Computed values

According to DFT (r2SCAN), MgH₂OCl₂ in Pnma has a formation energy of -1.65 eV per atom. Experimentally, it has a formation enthalpy of -231.03 kcal/mol (298 K). At the DFT (r2SCAN) level, substitutional Y on the In site (11-fold site) in Pd₂In₃ in P-3m1 (on 1 of 18 sublattice sites) shows a lattice constant a of 4.563 Å, a lattice constant c of 5.611 Å, a mean distance from the doped site to its 11 nearest neighbours of 3.072 Å and a change in volume per atom of 1.351 %. According to hybrid DFT (HSE06), TaWN(100) surface in P4/nmm (slab thickness = 4.6 Å) has a density of states within about 0.2 eV of the Fermi level of 0.468 states/eV per atom. According to DFT (r2SCAN), Mg₅In₆Ga in Immm has a lattice constant a of 4.511 Å, a lattice constant b of 8.891 Å and a lattice constant c of 13.52 Å. According to r²SCAN+SOC, MgLa₄Cu(101) surface in P4/mmm (slab thickness = 10.6 Å) (remark: doubtful: it includes the strain energy of another functional's geometry) has a surface energy of 0.84 J/m². According to TASK, InGaAl2N3P in Cm has a calculated band gap of 0.48 eV. According to hybrid DFT (HSE06), substitutional Li on the Si site (site 2 of 3) in Mg₉Si₅ in P6₃/m (on 1 of 10 sublattice sites) has a density of states within about 0.4 eV of the Fermi level of 0.185 states/eV per atom. At the DFT (PBEsol) level, Mn₄Pd₃Ni in Fmmm shows a volume of 13.8 Å³ per atom. According to PET-OMAD-S (machine-learned potential), Ti₂MoAu in Fm-3m has a shear modulus (Hill average) of 59.50 GPa, a Young's modulus (Hill average) of 160.2 GPa, an elastic constant C11 of 233.8 GPa, an elastic constant C12 of 143.5 GPa, an elastic constant C44 of 71.60 GPa and a Poisson's ratio (Hill average) of 0.346. At the OFR2 level, ZnV₂O₆(110) surface in Amm2 (slab thickness = 7.4 Å) shows an ionization energy of 7.49 eV. According to r²SCAN+D3(BJ), a sheet of ZrTiSe2Te2 in Pm (2 layers) has a mean distance to the nearest neighbour of 2.661 Å, a height between the outermost atoms of 10.16 Å and a mean spacing of the layers of 6.519 Å. At the DFT (PBEsol) level, substitutional Pb on the Nb site (site 2 of 2) in monoclinic Nb₆C₅ (on 1 of 18 sublattice sites) shows a substitution energy of 6.88 eV. According to DFT (r2SCAN), a neutral Ga vacancy (site 3 of 3) in Ga4N3P in Pmn21 (32-atom cell) has a net spin moment of the cell of 3 μB and a largest spin moment on one atom of 0.607 μB. At the PET-OMat-S (machine-learned potential) level, MnFeAs in F-43m shows a longitudinal speed of sound in a polycrystal of 5.877 km/s, a transverse speed of sound in a polycrystal of 2.914 km/s and an elastic Debye temperature of 407.7 K. At the r²SCAN+D3(BJ) level, substitutional Zr on the Cu site (site 2 of 2) in kesterite-type Cu₂ZnSnSe₄ (on 1 of 10 sublattice sites) (remark: doubtful) shows a substitution energy of -0.33 eV. According to r²SCAN+rVV10, RuNi₅(010) surface in Pmmn (slab thickness = 3.7 Å) (remark: doubtful: it includes the strain energy of another functional's geometry) has a surface energy of 2.67 J/m². At the PBEsol+SOC level, the (110) surface of GdPd2In in Fm-3m (4.8 Å film) shows a magnetic moment of 1.74 μB per atom. At the hybrid DFT (HSE06) level, substitutional Tl on the Al site in AuAl in Pnma (dopant: Tl, 6.25%) shows a density of states within about 0.4 eV of the Fermi level of 0.209 states/eV per atom. At the DFT (LDA) level, CoAl₃(0001) surface in P6₃/mmc (slab thickness = 7.5 Å) (remark: doubtful: it includes the strain energy of another functional's geometry) shows a surface energy of 1.78 J/m². According to r²SCAN+D3(BJ), substitutional B on the S site (site 3 of 3) in Pt₂S₃ in C2/m (on 1 of 18 sublattice sites) has a density of states within about 0.4 eV of the Fermi level of 0.191 states/eV per atom. According to DFT (r2SCAN), a neutral Hf antisite on the Zr site in Hf₃Zr₃PdSb₂ in P31m (supercell size: 27 atoms, reference: pure elements) has a formation energy of 0.34 eV. At the DFT (LDA) level, a neutral V-on-Cu antisite in VCuGa2 in P4/mmm (32-atom cell) shows a density of states within about 0.4 eV of the Fermi level of 0.536 states/eV per atom. At the r²SCAN+SOC level, Ba₂Ag(10-10) surface in P-3m1 (slab thickness = 16.4 Å) shows a calculated band gap of 0.00 eV. According to DFT (PBEsol), substitutional Cu on the Sn site in SnGe₆Se₃Te₄ in Cm (on 1 of 4 sublattice sites) has a lattice constant a of 7.295 Å, a lattice constant b of 4.053 Å, a lattice constant c of 23.61 Å, a mean distance from the doped site to its 6 nearest neighbours of 2.926 Å and a change in volume per atom of -0.898 %. At the hybrid DFT (HSE06) level, a neutral Cd antisite on the Sn site in Cd₂SnSiO₆ in R3 (supercell size: 40 atoms, reference: pure elements) shows a formation energy of 5.62 eV. According to DFT (PBEsol), N substituting for O (2-fold site) in MgVO3 in Cmcm (1 in 24) has a substitution energy of 3.15 eV. According to r²SCAN+D4, substitutional Ga on the Au site (site 3 of 3) in Au₅Ag in P-6m2 (dopant: Ga, 5%) (remark: doubtful: the k-mesh, or the interpolation on it, may be too coarse) has a density of states within about 0.4 eV of the Fermi level of 0.315 states/eV per atom. According to DFT (r2SCAN), substitutional Hf on the Ti site in ZrTiCu in P4/nmm (on 1 of 8 sublattice sites) has a density of states within about 0.4 eV of the Fermi level of 0.714 states/eV per atom. According to DFT (r2SCAN), a (110) film of NiAlP (about 12 Å thick (on the ordered crystal's own axes), with Ga for the outermost Al) has a density of states within about 0.2 eV of the Fermi level of 0.268 states/eV per atom. According to DFT (r2SCAN), substitutional Sb on the Bi site in Sr₄PBiO in I4mm (on 1 of 5 sublattice sites) has a calculated widest gap near the Fermi level of 1.461 eV and a calculated gap between filled and empty levels of 1.461 eV. At the r²SCAN+SOC level, the neutral Bi vacancy (5-fold site) in RhPt₂Bi₄ in C2/m (calculated in a cell of 28 atoms) shows a density of states within about 0.4 eV of the Fermi level of 0.532 states/eV per atom. At the DFT (r2SCAN) level, Mg2RuSn in P63/mmc shows a density of states within about 0.2 eV of the Fermi level of 0.565 states/eV per atom.